Calculated properties

Task: estimate the r2SCAN result for heavily doped GaP (F-43m) with 1.56% substitution of Ga by C ([C] = 3.9×10²⁰ cm⁻³) (neutral dopants in a periodic supercell, undoped r2SCAN lattice parameters, without SOC) (remark: not checked against measurements).
Answer: theoretical average position of the impurity-derived gap band with respect to the valence band top 1.36 eV, theoretical E_bottom(in-gap impurity band) − E_V 0.98 eV, theoretical E_max(in-gap impurity band) − E_v 1.47 eV, fractional occupancy f of the in-gap impurity band 50 %, C contribution to the impurity band in the band gap 18 % and projection of the in-gap impurity band onto the atoms adjacent to C 31 %

Q: What does TASK on r2SCAN geometries give for heavily Ta-doped ZnO (P6₃mc) at a doping level of 5.9×10²⁰ cm⁻³ (1.39% of Zn replaced) (neutral dopants in a periodic supercell, lattice constants fixed at the undoped r2SCAN values, 3m site symmetry, without SOC) (remark: not checked against measurements; another form is close in energy, and other methods may prefer it)?
A: The theoretical average position of the impurity-derived gap band with respect to the valence band top is 1.42 eV, the theoretical E_bottom(in-gap impurity band) − E_V is 1.25 eV, the theoretical E_max(in-gap impurity band) − E_v is 1.46 eV, the fractional occupancy f of the in-gap impurity band is 100 %, the Ta contribution to the impurity band in the band gap is 3 % and the projection of the in-gap impurity band onto the atoms adjacent to Ta is 1 %.

Task: estimate the LAK on r2SCAN geometries result for MgZnO2:Hf (space group Pmc2₁) with Hf substituting 12.5% of Mg, [Hf_Mg] = 2.6×10²¹ cm⁻³ (ordered alloy host, neutral periodic dopants, undoped r2SCAN lattice kept, Wyckoff site symmetry m, no SOC) (remark: not checked against measurements; the host is distorted throughout the cell).
Answer: theoretical average position of the impurity-derived gap band with respect to the valence band top 3.04 eV, theoretical E_bottom(in-gap impurity band) − E_V 2.33 eV, theoretical E_max(in-gap impurity band) − E_v 3.28 eV, fractional occupancy f of the in-gap impurity band 100 %, Hf contribution to the impurity band in the band gap 14 % and projection of the in-gap impurity band onto the atoms adjacent to Hf 17 %

Q: What does TASK on r2SCAN geometries give for diamond (Fd-3m) with 0.781% of the C atoms replaced by Te (1.4×10²¹ cm⁻³) (neutral dopants in a periodic supercell, lattice constants fixed at the undoped r2SCAN values, 3m site symmetry, without SOC) (remark: not checked against measurements; another form is close in energy, and other methods may prefer it)?
A: The theoretical average position of the impurity-derived gap band with respect to the valence band top is 3.59 eV, the theoretical E_bottom(in-gap impurity band) − E_V is 3.28 eV, the theoretical E_max(in-gap impurity band) − E_v is 3.79 eV, the fractional occupancy f of the in-gap impurity band is 100 %, the Te contribution to the impurity band in the band gap is 34 % and the projection of the in-gap impurity band onto the atoms adjacent to Te is 31 %.

Q: What does LAK on r2SCAN+rVV10 geometries give for 2H-MoS2 (P63/mmc) with a substitutional Si_S density of 7.7×10²⁰ cm⁻³ (2.08% of the S sublattice) (layered bulk, periodic dopants (q = 0), undoped r2SCAN+rVV10 cell, w/o SOC) (remark: not checked against measurements; the valence band edge is ill-defined)?
A: The theoretical average position of the impurity-derived gap band with respect to the valence band top is 0.22 eV, the theoretical E_bottom(in-gap impurity band) − E_V is 0.15 eV, the theoretical E_max(in-gap impurity band) − E_v is 0.39 eV, the fractional occupancy f of the in-gap impurity band is 0.0 %, the Si contribution to the impurity band in the band gap is 22 % and the projection of the in-gap impurity band onto the atoms adjacent to Si is 23 %.

Task: estimate the LAK on r2SCAN geometries result for diamond (Fd-3m) with 1.56% of the C atoms replaced by Te (2.8×10²¹ cm⁻³) (neutral dopants in a periodic supercell, lattice constants fixed at the undoped r2SCAN values, 3m site symmetry, without SOC) (remark: not checked against measurements; another form is close in energy, and other methods may prefer it).
Answer: theoretical average position of the impurity-derived gap band with respect to the valence band top 3.89 eV, theoretical E_bottom(in-gap impurity band) − E_V 3.42 eV, theoretical E_max(in-gap impurity band) − E_v 4.11 eV, fractional occupancy f of the in-gap impurity band 100 %, Te contribution to the impurity band in the band gap 36 % and projection of the in-gap impurity band onto the atoms adjacent to Te 32 %

Task: estimate the TASK on r2SCAN geometries result for SiGe (F-43m) at 6.25% Se occupancy of the Si site (1.5×10²¹ Se atoms per cm³) (periodically doped ordered alloy, neutral dopants in the -43m-symmetric configuration, cell held at the pristine r2SCAN size and shape, no spin-orbit interaction) (remark: not checked against measurements; its carriers are neither clearly free nor bound).
Answer: theoretical average position of the impurity-derived gap band with respect to the valence band top 1.03 eV, theoretical E_bottom(in-gap impurity band) − E_V 0.52 eV, theoretical E_max(in-gap impurity band) − E_v 1.23 eV, fractional occupancy f of the in-gap impurity band 99 %, Se contribution to the impurity band in the band gap 13 % and projection of the in-gap impurity band onto the atoms adjacent to Se 46 %

Task: estimate the TASK on r2SCAN+rVV10 geometries result for 2H-MoTe2 (P63/mmc) with a substitutional C_Te density of 5.4×10²⁰ cm⁻³ (2.08% of the Te sublattice) (layered bulk, periodic dopants (q = 0), undoped r2SCAN+rVV10 cell, w/o SOC) (remark: not checked against measurements).
Answer: theoretical average position of the impurity-derived gap band with respect to the valence band top 0.89 eV, theoretical E_bottom(in-gap impurity band) − E_V 0.85 eV, theoretical E_max(in-gap impurity band) − E_v 0.96 eV, fractional occupancy f of the in-gap impurity band 0.0 %, C contribution to the impurity band in the band gap 9 % and projection of the in-gap impurity band onto the atoms adjacent to C 11 %